crystal	space group	case	method	calculated bandgap [eV]	measured
TiZrPbSrO₆	Pmm2	-1.5% [001] uniaxial strain	PBE	2.40	-
niccolite (NiAs)	-	biaxially strained by -3% in the (0001) plane, cell otherwise fixed	PBEsol	0.00	unstrained NiAs (niccolite, P63/mmc): band gap 0 eV (metallic, no gap)